Relaxed structures from a DFT study of C on Si's site near the interface of nitrided SiO2 on the polar faces of 4H-SiC

They can include metastable forms and reference structures, such as a clean host or a free molecule. Learned potentials proposed many of the starting structures, and made any amorphous part.

A periodic cell (C84H3N13O62Si121, charge -1, net moment 1 μB), relaxed in r2SCAN:
283
Lattice="11.0972 0 0 -0.4268 11.089 0 -0.4669 -0.38 26.8402" pbc="T T T"
C 8.039 0.7 0.552
C 2.11 2.137 0.717
C 3.232 7.331 0.705
N 0.015 0.195 0.791
C 10.134 2.996 0.822
C 6.342 6.515 0.769
N 5.04 1.381 0.931
C 1.22 5.081 0.881
C 0.004 7.993 0.881
N 5.476 9.556 0.873
N 2.475 10.28 0.947
N 7.11 3.6 0.993
N 4.221 4.315 0.983
N 8.528 8.684 1.032
N 9.243 5.79 1.05
Si 1.578 0.4 1.324
Si 9.837 1.146 1.274
Si 5.027 7.865 1.277
Si 7.215 9.991 1.272
Si 6.717 1.884 1.355
Si 3.797 2.612 1.359
Si 0.785 3.34 1.426
Si 2.949 5.534 1.429
Si 1.925 8.617 1.353
Si 4.171 10.755 1.355
Si 8.79 4.119 1.462
Si 5.863 4.776 1.45
Si -0.173 6.218 1.518
Si 8.063 7.028 1.452
C 9.906 8.772 1.579
C 10.099 9.156 3.091
C 1.604 0.368 3.247
C 9.703 1.116 3.212
C 5 7.759 3.202
C 2.001 8.487 3.24
C 7.151 10.006 3.193
C 6.73 1.837 3.253
C 3.737 2.581 3.264
C 0.763 3.317 3.3
C 8.839 4.06 3.332
C 5.867 4.809 3.32
C 2.892 5.555 3.302
C 7.975 7.008 3.322
C 4.166 10.718 3.25
C -0.114 6.247 3.359
Si 0.708 9.724 3.806
Si 8.867 10.463 3.794
Si 6.298 0.12 3.873
Si 3.301 0.851 3.88
Si 0.317 1.578 3.869
Si 8.43 2.317 3.893
Si 5.443 3.067 3.902
Si 2.469 3.812 3.91
Si 10.559 4.524 3.942
Si 7.563 5.292 3.949
Si 4.594 6.048 3.907
Si 1.597 6.773 3.911
Si 9.687 7.493 3.92
Si 6.71 8.273 3.862
Si 3.718 8.995 3.858
C 0.716 9.713 5.739
C 8.858 10.448 5.73
C 6.291 0.115 5.783
C 3.305 0.853 5.787
C 0.314 1.589 5.776
C 8.424 2.324 5.795
C 5.445 3.071 5.798
C 2.46 3.815 5.802
C 10.559 4.541 5.822
C 7.565 5.296 5.828
C 4.59 6.044 5.801
C 1.596 6.77 5.805
C 9.694 7.509 5.809
C 6.702 8.261 5.777
C 3.718 8.987 5.774
Si 1.588 0.346 6.375
Si 9.707 1.081 6.379
Si 6.72 1.837 6.414
Si 3.739 2.578 6.407
Si 0.749 3.309 6.408
Si 8.843 4.055 6.414
Si 5.859 4.801 6.426
Si 2.885 5.544 6.413
Si -0.119 6.279 6.413
Si 7.984 7.026 6.421
Si 5.001 7.767 6.414
Si 2.008 8.499 6.401
Si 10.125 9.234 6.4
Si 7.147 9.977 6.391
Si 4.153 10.711 6.405
C 1.594 0.342 8.271
C 9.701 1.081 8.271
C 6.716 1.842 8.312
C 3.742 2.584 8.294
C 0.748 3.315 8.296
C 8.837 4.067 8.291
C 5.854 4.802 8.32
C 2.886 5.544 8.299
C -0.123 6.288 8.295
C 7.989 7.026 8.32
C 5.001 7.76 8.313
C 2.011 8.496 8.314
C 10.129 9.24 8.305
C 7.141 9.976 8.298
C 4.15 10.709 8.311
Si -0.106 -0.126 8.927
Si 7.998 0.609 8.929
Si 5.007 1.347 8.937
Si 2.044 2.056 8.884
Si 10.104 2.815 8.866
Si 7.139 3.573 8.937
Si 4.151 4.308 8.949
Si 1.173 5.075 8.892
Si 9.276 5.785 8.934
Si 6.279 6.529 8.945
Si 0.301 8.004 8.947
Si 8.422 8.754 8.937
Si 5.432 9.479 8.94
Si 2.439 10.217 8.946
Si 3.294 7.264 8.95
C 10.095 2.818 10.721
C -0.099 -0.114 10.841
C 7.997 0.617 10.834
C 5 1.349 10.838
C 2.053 2.05 10.752
C 7.146 3.581 10.836
C 1.173 5.089 10.759
C 9.28 5.785 10.841
C 6.283 6.53 10.846
C 8.423 8.764 10.838
C 5.424 9.47 10.848
C 4.154 4.312 10.863
C 3.286 7.256 10.866
C 0.288 8.002 10.864
C 2.432 10.212 10.868
Si 0.741 3.316 11.155
Si 9.719 1.126 11.437
Si 6.708 1.856 11.442
Si 8.874 4.048 11.439
Si 7.998 7.033 11.441
Si 1.599 0.377 11.502
Si 3.712 2.583 11.464
Si 5.873 4.807 11.481
Si 2.852 5.526 11.493
Si -0.113 6.261 11.492
Si 4.994 7.738 11.493
Si 1.992 8.479 11.491
Si 10.127 9.265 11.478
Si 7.129 9.984 11.457
Si 4.148 10.71 11.464
C 0.743 3.314 12.883
C 9.734 1.157 13.34
C 6.691 1.871 13.315
C 8.006 7.046 13.31
C 7.117 9.996 13.349
C 3.697 2.597 13.379
C 8.909 4.038 13.363
C 5.913 4.82 13.399
C 2.831 5.491 13.438
C 4.975 7.711 13.419
C 1.974 8.47 13.383
C 10.12 9.3 13.394
C 4.143 10.698 13.361
C 1.6 0.403 13.501
C -0.121 6.239 13.454
Si 0.366 1.824 13.906
Si 8.414 2.347 13.926
Si 2.221 3.722 13.898
Si -0.367 4.369 13.907
Si 7.671 5.319 13.933
Si 3.691 8.969 13.938
Si 6.262 0.148 13.952
Si 3.342 0.875 14.014
Si 5.431 3.117 13.993
Si 9.684 7.571 13.967
Si 6.705 8.251 13.977
Si 8.811 10.542 13.952
Si 4.56 5.953 14.056
Si 1.572 6.716 14.099
Si 0.727 9.731 14.078
C 0.74 3.288 15.206
H 6.715 8.243 15.459
O 3.647 0.961 15.641
O 8.398 2.188 15.567
O 7.963 5.444 15.551
O 3.496 8.924 15.565
O 8.559 10.732 15.59
N 6.307 0.404 15.699
O 4.561 5.682 15.7
N 9.514 7.771 15.681
N 5.385 3.102 15.758
N 0.748 9.421 15.829
N 1.631 6.78 15.886
Si 7.929 0.753 16.197
Si 5.065 1.462 16.301
H 0.724 3.264 16.295
Si 2.141 8.423 16.305
Si 8.986 6.322 16.449
Si 5.018 4.498 16.735
O 10.353 5.446 16.744
Si -0.614 8.778 16.708
Si 0.61 6.257 17.217
O 6.119 5.184 17.723
O 0.032 7.694 17.743
O 7.919 0.89 17.774
O 3.916 3.938 17.828
O 8.204 6.792 17.756
O 2.601 8.401 17.834
O 9.771 9.703 17.831
O 4.911 1.524 17.917
Si 6.852 6.378 18.528
Si 3.988 2.595 18.748
O 1.141 5.675 18.662
O 5.924 7.701 18.681
O 0.249 0.686 18.827
O 2.499 2 18.919
Si 9.998 10.49 19.221
Si 7.605 0.401 19.273
O 2.042 10.435 19.318
O 5.999 10.37 19.3
Si 2.451 8.871 19.359
Si 1.706 0.76 19.542
Si 5.514 8.869 19.734
O 8.977 -0.253 19.776
O 7.399 5.864 19.951
O 3.926 8.816 20.005
O 7.394 1.749 20.133
O 10.093 6.265 20.099
Si 0.637 6.419 20.065
O 1.412 7.869 20.108
O 4.592 2.805 20.22
O -0.382 9.847 20.563
Si 8.774 5.547 20.749
O 8.898 3.917 20.816
O 1.439 0.892 21.145
O 6.224 8.495 21.126
Si 7.89 2.743 21.326
O 1.07 5.741 21.475
Si 5.098 2.665 21.75
Si 0.211 10.723 21.827
O 6.521 3.44 21.867
O 7.6 10.475 22.134
O 5.434 1.137 22.189
O 8.564 6.115 22.236
O 8.62 1.887 22.491
Si 6.616 9.254 22.486
O 10.521 0.132 22.738
O 3.947 3.208 22.727
O 1.258 9.957 22.795
Si 8.962 0.38 22.994
Si 1.24 5.867 23.081
O 5.324 9.852 23.24
O 2.363 6.97 23.45
O 7.363 8.197 23.402
Si 7.696 6.63 23.483
Si 5.294 0.277 23.559
O 1.78 4.436 23.574
O 6.33 5.775 23.642
O 3.73 0.255 23.873
O -0.086 6.279 23.905
Si 3.147 3.722 24.033
Si 2.028 10.413 24.164
O 8.623 0.031 24.545
O 6.163 0.888 24.796
O 4.159 4.742 24.774
O 8.552 6.536 24.818
O 4.57 7.37 24.777
Si 2.969 7.574 24.818
Si 5.271 5.905 24.851
O 2.554 9.109 24.931
O 2.654 2.568 25.038
O 1.497 0.2 25.101
O -0.03 2.259 25.227
Si 10.042 6.137 25.21
O 8.297 2.379 25.355
Si 7.635 0.874 25.537
O 9.955 4.534 25.497
Si 1.43 1.707 25.702
Si 9.74 2.964 25.86
O 2.443 6.752 26.123
O 6.124 5.85 26.214
O -0.588 7.292 26.294
H 0.781 4.71 26.63

A periodic cell (C84H3N13O62Si121), relaxed in r2SCAN:
283
Lattice="11.0972 0 0 -0.4268 11.089 0 -0.4669 -0.38 26.8402" pbc="T T T"
C 8.034 0.689 0.549
C 2.079 2.117 0.71
C 3.234 7.325 0.699
N 11.072 0.078 0.825
C 10.138 2.969 0.813
C 6.354 6.522 0.751
N 5.029 1.374 0.926
C 1.216 5.092 0.874
C -0.007 8.032 0.883
N 5.48 9.556 0.874
N 2.465 10.263 0.949
N 7.108 3.592 0.986
N 4.214 4.308 0.976
N 9.252 5.78 1.047
N 8.611 8.714 1.035
Si 1.566 0.373 1.328
Si 9.821 1.124 1.279
Si 5.03 7.863 1.272
Si 7.195 10.015 1.294
Si 6.707 1.88 1.354
Si 3.782 2.602 1.356
Si 0.778 3.34 1.426
Si 5.861 4.77 1.445
Si 2.952 5.531 1.428
Si 8.074 7.012 1.438
Si 1.948 8.606 1.369
Si 4.166 10.753 1.354
Si 8.789 4.097 1.457
Si -0.178 6.21 1.522
C 9.944 8.86 1.559
C 10.114 9.175 3.062
C 1.598 0.366 3.243
C 9.703 1.111 3.21
C 6.727 1.834 3.247
C 5.002 7.756 3.195
C 2.006 8.482 3.244
C 7.148 10.004 3.195
C 4.162 10.715 3.245
C 3.731 2.578 3.258
C 0.761 3.317 3.296
C 8.841 4.057 3.323
C 5.867 4.808 3.311
C 2.892 5.552 3.297
C 7.979 7.015 3.301
C -0.112 6.249 3.354
Si 0.73 9.724 3.822
Si 8.854 10.467 3.806
Si 6.289 0.123 3.879
Si 3.3 0.85 3.884
Si 0.316 1.58 3.876
Si 8.425 2.316 3.896
Si 5.44 3.066 3.902
Si 2.468 3.81 3.913
Si 10.558 4.52 3.944
Si 7.561 5.289 3.943
Si 4.593 6.045 3.908
Si 1.604 6.768 3.919
Si 9.684 7.479 3.92
Si 6.704 8.271 3.865
Si 3.725 8.993 3.865
C 0.719 9.714 5.739
C 8.858 10.449 5.727
C 6.29 0.116 5.78
C 3.304 0.853 5.783
C 0.314 1.59 5.774
C 8.423 2.325 5.79
C 5.445 3.072 5.792
C 2.46 3.816 5.798
C 10.558 4.544 5.817
C 7.567 5.299 5.818
C 4.591 6.044 5.796
C 1.598 6.77 5.804
C 9.697 7.521 5.794
C 6.702 8.261 5.771
C 3.72 8.986 5.772
Si 1.59 0.35 6.382
Si 9.706 1.085 6.384
Si 6.719 1.838 6.418
Si 3.739 2.579 6.411
Si 0.75 3.312 6.412
Si 8.843 4.057 6.416
Si 5.859 4.802 6.427
Si 2.887 5.542 6.418
Si -0.115 6.28 6.414
Si 7.983 7.028 6.422
Si 5.001 7.765 6.419
Si 2.012 8.498 6.409
Si 10.128 9.241 6.407
Si 7.145 9.977 6.395
Si 4.153 10.711 6.41
C 1.594 0.343 8.27
C 9.701 1.082 8.268
C 6.716 1.843 8.308
C 3.742 2.585 8.291
C 0.747 3.317 8.293
C 8.837 4.069 8.287
C 5.856 4.803 8.315
C 2.887 5.545 8.297
C -0.125 6.291 8.289
C 7.991 7.027 8.313
C 5.002 7.761 8.31
C 2.012 8.497 8.313
C 10.129 9.242 8.301
C 7.141 9.977 8.294
C 4.15 10.709 8.309
Si -0.105 -0.124 8.931
Si 7.998 0.611 8.932
Si 5.007 1.348 8.94
Si 2.044 2.058 8.887
Si 10.104 2.817 8.868
Si 7.139 3.574 8.939
Si 1.173 5.077 8.894
Si 9.277 5.786 8.936
Si 6.28 6.529 8.946
Si 8.423 8.756 8.94
Si 5.432 9.479 8.944
Si 4.152 4.309 8.952
Si 3.295 7.264 8.954
Si 0.301 8.005 8.951
Si 2.439 10.218 8.951
C 10.095 2.819 10.719
C -0.099 -0.113 10.839
C 7.997 0.618 10.831
C 5.001 1.351 10.836
C 2.053 2.051 10.75
C 7.146 3.582 10.834
C 1.173 5.091 10.756
C 9.28 5.787 10.838
C 6.284 6.531 10.842
C 8.424 8.765 10.835
C 5.424 9.471 10.846
C 4.154 4.313 10.861
C 3.287 7.257 10.864
C 0.288 8.003 10.862
C 2.432 10.213 10.867
Si 0.741 3.318 11.157
Si 9.719 1.128 11.439
Si 6.708 1.857 11.445
Si 8.874 4.049 11.441
Si 7.999 7.034 11.443
Si 1.599 0.379 11.505
Si 3.713 2.585 11.467
Si 5.874 4.808 11.483
Si 2.852 5.527 11.496
Si -0.113 6.262 11.495
Si 4.994 7.739 11.495
Si 1.993 8.48 11.494
Si 10.127 9.266 11.481
Si 7.129 9.985 11.459
Si 4.149 10.711 11.467
C 0.743 3.315 12.883
C 9.734 1.158 13.338
C 6.691 1.872 13.314
C 8.006 7.047 13.309
C 7.118 9.997 13.348
C 3.697 2.598 13.377
C 8.909 4.039 13.361
C 5.913 4.821 13.398
C 2.832 5.492 13.437
C 4.976 7.712 13.418
C 1.974 8.471 13.382
C 10.12 9.3 13.393
C 4.144 10.699 13.36
C 1.6 0.404 13.499
C -0.121 6.24 13.453
Si 0.366 1.826 13.907
Si 8.414 2.348 13.927
Si 2.221 3.723 13.899
Si -0.367 4.37 13.909
Si 7.672 5.32 13.934
Si 3.691 8.97 13.939
Si 6.262 0.149 13.954
Si 3.342 0.876 14.015
Si 5.431 3.118 13.995
Si 9.684 7.572 13.969
Si 6.706 8.252 13.978
Si 8.811 10.543 13.953
Si 4.56 5.955 14.058
Si 1.572 6.718 14.101
Si 0.726 9.732 14.079
C 0.741 3.288 15.205
H 6.716 8.245 15.459
O 3.647 0.962 15.641
O 8.399 2.188 15.567
O 7.964 5.443 15.55
O 3.494 8.926 15.564
O 8.559 10.734 15.589
N 6.308 0.406 15.699
O 4.563 5.683 15.7
N 9.513 7.77 15.681
N 5.385 3.103 15.758
N 0.746 9.421 15.829
N 1.632 6.782 15.886
Si 7.93 0.755 16.199
Si 5.065 1.464 16.302
H 0.724 3.264 16.294
Si 2.14 8.426 16.307
Si 8.989 6.318 16.45
Si 5.019 4.499 16.736
O 10.359 5.445 16.739
Si -0.617 8.778 16.709
Si 0.612 6.257 17.217
O 6.121 5.182 17.725
O 0.033 7.694 17.743
O 7.921 0.891 17.776
O 3.914 3.94 17.826
O 8.212 6.782 17.762
O 2.599 8.406 17.835
O 9.763 9.7 17.831
O 4.912 1.526 17.919
Si 6.856 6.374 18.529
Si 3.99 2.599 18.748
O 1.142 5.675 18.664
O 5.934 7.701 18.678
O 0.26 0.677 18.822
O 2.503 2.002 18.932
Si 10 10.489 19.218
Si 7.61 0.405 19.277
O 2.054 10.435 19.334
O 6.009 10.368 19.309
Si 2.458 8.871 19.362
Si 1.711 0.758 19.545
Si 5.521 8.865 19.732
O 8.987 -0.238 19.785
O 7.398 5.863 19.958
O 3.934 8.809 20.006
O 7.394 1.752 20.138
O 10.093 6.269 20.1
Si 0.637 6.423 20.063
O 1.42 7.867 20.113
O 4.599 2.817 20.219
O -0.382 9.838 20.559
Si 8.776 5.551 20.749
O 8.901 3.921 20.829
O 1.432 0.888 21.149
O 6.228 8.485 21.127
Si 7.894 2.744 21.329
O 1.059 5.746 21.482
Si 5.101 2.666 21.746
Si 0.209 10.713 21.82
O 6.526 3.435 21.883
O 7.588 10.477 22.139
O 5.427 1.134 22.185
O 8.574 6.124 22.242
O 8.628 1.886 22.496
Si 6.608 9.251 22.483
O 10.521 0.111 22.743
O 3.95 3.204 22.731
O 1.256 9.948 22.795
Si 8.964 0.376 22.986
Si 1.244 5.869 23.08
O 5.311 9.845 23.237
O 7.356 8.203 23.415
Si 5.285 0.272 23.548
Si 7.697 6.639 23.477
O 2.373 6.967 23.451
O 1.778 4.437 23.581
O 6.332 5.779 23.64
O 3.723 0.258 23.878
O -0.069 6.287 23.934
Si 3.148 3.722 24.028
Si 2.025 10.408 24.156
O 8.63 0.033 24.547
O 6.154 0.877 24.796
O 4.157 4.742 24.779
Si 5.271 5.903 24.843
O 8.552 6.544 24.823
O 4.57 7.369 24.806
Si 2.969 7.576 24.818
O 2.553 9.11 24.937
O 2.65 2.573 25.046
O 1.493 0.191 25.106
O -0.039 2.249 25.216
Si 10.036 6.133 25.21
O 8.281 2.38 25.363
Si 7.626 0.869 25.519
O 9.948 4.532 25.509
Si 1.426 1.703 25.683
Si 9.733 2.955 25.846
O 2.427 6.759 26.126
O 6.131 5.838 26.208
O -0.606 7.287 26.326
H 0.776 4.717 26.623

A periodic cell (C84H3N13O62Si121, charge +1, net moment 1 μB), relaxed in r2SCAN:
283
Lattice="11.0972 0 0 -0.4268 11.089 0 -0.4669 -0.38 26.8402" pbc="T T T"
C 0.467 7.697 0.533
C 7.946 0.74 0.55
C 1.986 1.987 0.72
C 3.351 7.266 0.681
C 10.125 2.912 0.792
C 6.42 6.575 0.75
N 4.993 1.383 0.92
C 1.247 4.982 0.861
N 5.439 9.583 0.867
N 2.447 10.235 0.94
N 7.095 3.627 0.967
N 4.211 4.279 0.974
N 9.276 5.828 1.005
N 8.603 8.973 1.101
N 10.364 10.774 1.101
Si 9.648 1.141 1.336
Si 5.069 7.864 1.281
Si 2.033 8.527 1.289
Si 7.107 10.092 1.286
Si 1.559 0.255 1.417
Si 6.656 1.931 1.352
Si 3.745 2.579 1.363
Si 0.764 3.283 1.429
Si 8.772 4.136 1.426
Si 5.86 4.802 1.438
Si 2.963 5.499 1.423
Si -0.122 6.185 1.446
Si 4.142 10.768 1.356
Si 8.138 7.113 1.456
C 9.773 9.593 1.674
C 10.106 9.266 3.098
C 9.659 1.156 3.229
C 6.694 1.874 3.242
C 4.993 7.785 3.193
C 1.978 8.494 3.195
C 7.111 10.054 3.2
C 4.13 10.741 3.241
C 1.568 0.384 3.269
C 3.7 2.598 3.255
C 0.736 3.334 3.292
C 8.825 4.102 3.292
C 5.852 4.843 3.3
C 2.881 5.568 3.288
C -0.115 6.299 3.294
C 7.977 7.069 3.295
Si 6.251 0.163 3.891
Si 3.283 0.88 3.898
Si 0.286 1.618 3.9
Si 8.385 2.38 3.903
Si 5.412 3.106 3.902
Si 2.445 3.836 3.915
Si 10.542 4.569 3.92
Si 7.55 5.335 3.928
Si 4.578 6.073 3.906
Si 1.592 6.79 3.899
Si 9.684 7.539 3.883
Si 6.687 8.311 3.871
Si 3.7 9.013 3.855
Si 0.725 9.747 3.853
Si 8.783 10.543 3.88
C 0.709 9.738 5.747
C 6.264 0.151 5.783
C 3.281 0.881 5.785
C 0.289 1.616 5.779
C 8.4 2.365 5.787
C 5.422 3.105 5.786
C 2.439 3.842 5.794
C 10.541 4.581 5.795
C 7.552 5.335 5.801
C 4.574 6.073 5.789
C 1.583 6.798 5.786
C 9.688 7.558 5.766
C 6.686 8.294 5.769
C 3.7 9.013 5.761
C 8.83 10.488 5.758
Si 1.571 0.377 6.395
Si 9.682 1.128 6.403
Si 6.694 1.874 6.424
Si 3.719 2.61 6.415
Si 0.729 3.348 6.411
Si 8.827 4.098 6.413
Si 5.844 4.835 6.425
Si 2.87 5.571 6.415
Si -0.13 6.315 6.404
Si 7.974 7.062 6.414
Si 4.983 7.793 6.418
Si 1.999 8.518 6.415
Si 10.114 9.265 6.414
Si 7.112 10.007 6.414
Si 4.129 10.737 6.416
C 1.576 0.371 8.271
C 9.681 1.113 8.273
C 6.698 1.873 8.307
C 3.725 2.612 8.288
C 0.728 3.346 8.285
C 8.821 4.099 8.279
C 5.842 4.831 8.308
C 2.871 5.572 8.29
C -0.14 6.32 8.278
C 7.978 7.056 8.303
C 4.986 7.788 8.305
C 1.998 8.521 8.31
C 10.113 9.27 8.299
C 7.12 10.005 8.299
C 4.132 10.736 8.307
Si -0.123 -0.096 8.937
Si 7.978 0.64 8.94
Si 4.989 1.376 8.944
Si 2.027 2.087 8.889
Si 10.087 2.849 8.872
Si 7.124 3.603 8.941
Si 1.157 5.105 8.891
Si 9.263 5.815 8.935
Si 6.266 6.557 8.944
Si 8.406 8.782 8.942
Si 5.412 9.504 8.95
Si 4.137 4.337 8.951
Si 3.281 7.289 8.956
Si 0.286 8.031 8.951
Si 2.423 10.244 8.955
C 2.038 2.076 10.747
C 10.081 2.845 10.718
C 1.159 5.116 10.75
C -0.115 -0.088 10.838
C 7.982 0.642 10.832
C 4.987 1.375 10.835
C 7.133 3.607 10.832
C 9.267 5.811 10.833
C 6.27 6.554 10.838
C 8.409 8.788 10.832
C 5.409 9.493 10.846
C 4.141 4.337 10.856
C 3.274 7.28 10.86
C 0.275 8.027 10.857
C 2.418 10.239 10.863
Si 0.727 3.344 11.158
Si 9.704 1.153 11.444
Si 6.694 1.882 11.45
Si 8.86 4.073 11.446
Si 7.985 7.057 11.443
Si 1.584 0.403 11.508
Si 3.698 2.609 11.468
Si 5.859 4.831 11.485
Si 2.84 5.55 11.495
Si -0.126 6.285 11.494
Si 4.981 7.76 11.498
Si 1.98 8.505 11.491
Si 10.114 9.289 11.481
Si 7.114 10.008 11.461
Si 4.135 10.736 11.468
C 0.73 3.337 12.881
C 9.722 1.179 13.341
C 6.68 1.892 13.317
C 7.994 7.066 13.305
C 7.106 10.017 13.346
C 3.684 2.619 13.376
C 8.897 4.058 13.364
C 5.899 4.839 13.398
C 2.822 5.512 13.431
C -0.131 6.262 13.445
C 4.964 7.73 13.419
C 1.964 8.496 13.373
C 10.109 9.32 13.388
C 4.133 10.721 13.356
C 1.588 0.425 13.496
Si 0.355 1.847 13.907
Si 8.402 2.365 13.938
Si 2.209 3.744 13.898
Si -0.377 4.391 13.91
Si 7.658 5.339 13.932
Si 3.68 8.993 13.935
Si 6.252 0.167 13.956
Si 3.33 0.896 14.015
Si 5.418 3.135 13.999
Si 9.673 7.592 13.964
Si 6.695 8.271 13.979
Si 8.801 10.561 13.953
Si 4.548 5.97 14.066
Si 1.566 6.744 14.085
Si 0.714 9.752 14.078
C 0.733 3.307 15.203
O 7.948 5.462 15.546
H 6.706 8.264 15.46
O 3.636 0.974 15.64
O 8.386 2.194 15.578
O 3.485 8.958 15.558
O 8.554 10.742 15.588
N 6.299 0.413 15.7
O 4.55 5.683 15.707
N 9.501 7.784 15.675
N 5.372 3.107 15.76
N 0.732 9.438 15.826
N 1.638 6.81 15.861
Si 7.922 0.755 16.207
Si 5.055 1.468 16.305
H 0.718 3.281 16.292
Si 2.134 8.453 16.302
Si 8.991 6.324 16.436
Si 5.012 4.498 16.745
O 10.367 5.449 16.687
Si -0.624 8.781 16.709
Si 0.618 6.261 17.169
O 6.133 5.167 17.721
O 0.034 7.685 17.727
O 7.919 0.855 17.788
O 3.92 3.931 17.849
O 8.245 6.762 17.77
O 2.593 8.442 17.829
O 9.754 9.688 17.84
O 4.907 1.517 17.923
Si 6.896 6.333 18.537
O 1.18 5.648 18.584
O 5.983 7.661 18.71
O 0.304 0.631 18.842
Si 4.004 2.59 18.772
O 2.526 1.986 19.009
Si 10.019 10.46 19.231
Si 7.634 0.375 19.294
Si 2.484 8.846 19.375
O 6.047 10.325 19.355
O 2.099 10.415 19.424
Si 1.735 0.73 19.601
O 9.02 -0.237 19.817
Si 5.553 8.818 19.76
O 7.465 5.779 19.94
Si 0.72 6.348 20.011
O 3.963 8.751 20.005
O 10.182 6.182 20.136
O 1.45 7.815 20.098
O 7.424 1.727 20.154
O 4.644 2.813 20.234
O -0.374 9.781 20.567
Si 8.833 5.504 20.76
O 8.95 3.879 20.909
O 1.405 0.845 21.201
O 6.232 8.416 21.168
O 1.275 5.595 21.347
Si 7.94 2.689 21.363
Si 5.151 2.586 21.746
Si 0.209 10.637 21.839
O 6.567 3.351 21.939
O 5.445 1.031 22.135
O 8.593 6.158 22.214
O 7.593 10.394 22.186
O 8.674 1.804 22.513
Si 6.599 9.177 22.526
O 10.53 -0.016 22.807
O 4.02 3.06 22.789
O 1.268 9.861 22.799
Si 1.349 5.726 22.947
Si 8.978 0.294 23.015
O 5.303 9.783 23.273
O 2.349 6.897 23.434
Si 5.271 0.216 23.52
Si 7.762 6.603 23.499
O 7.319 8.141 23.497
O 1.89 4.343 23.553
O -0.078 6.028 23.642
O 6.465 5.651 23.698
O 3.711 0.208 23.865
Si 3.227 3.618 24.065
Si 2.044 10.318 24.149
O 8.616 0.003 24.593
O 4.619 7.273 24.642
O 6.121 0.864 24.769
O 4.255 4.629 24.811
Si 5.337 5.828 24.828
O 8.714 6.553 24.8
Si 3.026 7.493 24.763
O 2.602 9.026 24.93
Si 10.18 5.979 25.01
O 1.509 0.083 25.13
O 2.649 2.51 25.106
O -0.061 2.106 25.204
O 8.254 2.369 25.347
Si 7.578 0.87 25.495
O 9.999 4.43 25.454
Si 1.421 1.604 25.675
Si 9.734 2.872 25.806
O -0.137 7.061 26.031
O 2.599 6.668 26.111
O 6.172 5.894 26.211
H 0.818 4.622 26.61
